Computed values

one N atom replacing one O atom in a-InGaZnO4 at a reduced density of 5.53 g/cm³, site mean
functional: HISS
remark: a learned potential made the glass; not checked against measurements, and a related check on crystals missed; the sites that gave a value needn't be typical
energy of the oxygen vacancy filling reaction with half a molecule of N2 (defect charge 0 unfilled and -1 filled, Fermi level at the conduction band minimum, negative if favoured): 0.01 eV
energy of the oxygen vacancy filling reaction with half a molecule of N2 (defect charge +2 unfilled and -1 filled, Fermi level at the conduction band minimum, negative if favoured): -0.97 eV

amorphous gallium zinc oxide (1:2 Ga:Zn) with one O replaced by F, O site with d(O–Ga) = 1.85 Å and d(O–Zn) = 1.97, 2.02, 2.12 Å in the defect-free cell
functional: HSE06 (relaxed in HSE06)
remark: a learned potential made the glass; not checked against measurements; one site in one model
energy of the oxygen vacancy filling reaction with half a molecule of F2 (defect charge 0 unfilled and +1 filled, Fermi level at the conduction band minimum, negative if favoured): -4.27 eV
energy of the oxygen vacancy filling reaction with half a molecule of F2 (defect charge +2 unfilled and +1 filled, Fermi level at the conduction band minimum, negative if favoured): -4.92 eV

O-site F dopant in a-Ga2O3, at an O site with original Ga–O bond lengths of 1.81, 1.87 and 1.92 Å
functional: HSE06 hybrid DFT
remark: a learned potential made the glass; not checked against measurements; one site in one model
energy of the oxygen vacancy filling reaction with half a molecule of F2 (defect charge 0 unfilled and +1 filled, Fermi level at the conduction band minimum, negative if favoured): -3.58 eV
energy of the oxygen vacancy filling reaction with half a molecule of F2 (defect charge +2 unfilled and +1 filled, Fermi level at the conduction band minimum, negative if favoured): -4.73 eV

nitrogen substituting for oxygen in amorphous indium gallium zinc oxide (In:Ga:Zn = 1:3:2), at the oxygen position bound to gallium at 1.86, 1.87 and 2.19 Å and to indium at 2.30 Å before defect formation
functional: HSE06 (relaxed in HSE06)
remark: a learned potential made the glass; not checked against measurements, and a related check on crystals missed; one site in one model
energy of the oxygen vacancy filling reaction with half a molecule of N2 (defect charge 0 unfilled and -1 filled, Fermi level at the conduction band minimum, negative if favoured): 0.00 eV
energy of the oxygen vacancy filling reaction with half a molecule of N2 (defect charge +2 unfilled and -1 filled, Fermi level at the conduction band minimum, negative if favoured): -0.68 eV